Computed values

Compound, Symmetry, System, Theory, Magnetic moment [μB per atom]
MnAsSe, -, "(001)-cut slab, about 8 Å thick (on the ordered crystal's own axes)", HSE, 0.94
intermetallic Ru4FeAl5(110) surface, No. 123, 6.3 Å film, HSE, 0.33